First-principles data

Formula & Symmetry & Case & Functional & Remark & Result \\
\hline
Fe6PbCSn3 & P63/mmc & - & DFT-PBE & - & E_f 0.09 eV/atom \\
MnCo3 & Pm-3m, no. 221 & +0.5% equibiaxial strain in (001) & MEAM (force field) & - & volume per atom 11.2 A^3/atom \\
TiZrN2 & Cm, no. 8 & - & PET-OMat-S (machine-learned potential) & - & relative energy vs. C2/m ordering 3.415 meV per atom \\
Sn2CSi & P21/m, no. 11 & - & DFT-PBEsol & without LO-TO splitting & top zone-centre optical mode 707 cm⁻¹ \\